formula  space group  theory  computed energy gap [eV]
BiAlO$_{3}$  No. 167  r2SCAN+D4  2.97